Within HISS, N-on-O substitutional defect near the amorphous SiO2/amorphous InGaZnO4 heterointerface (1.3 Å into the a-InGaZnO4 from interface 1) (remark: one site in one model; includes a wider rearrangement of the stack; a lower state of another sort isn't counted; an unsure charge correction; its depth differs with its charge; the same calculation in HSE06 missed its lab check) is found to have a (+7/+5) charge transition level above the a-InGaZnO4 VBM of 1.02 eV and a (+5/+3) charge transition level above the a-InGaZnO4 VBM of 2.25 eV.

Within HISS, C substituting for O, with F added, near the a-HfO2/a-InGaZnO4 interface (0.9 Å into the a-InGaZnO4 from interface 1) (remark: one site in one model; a metastable level in HSE06; the glass itself may hold the carrier; includes a wider rearrangement of the stack; the same calculation in HSE06 missed its lab check) is found to have a (+2/+1) charge transition level above the a-InGaZnO4 VBM of 3.13 eV.

Within DFT-HSE06, C substituting for O, with H added, near the a-Al2O3/a-InGaZnO4 interface (3.5 Å into the a-InGaZnO4 from interface 2) (remark: one site in one model; a metastable level; includes a wider rearrangement of the stack; an unsure charge correction; this method missed its lab check) is found to have a (+4/+3) charge transition level above the a-InGaZnO4 VBM of 1.42 eV.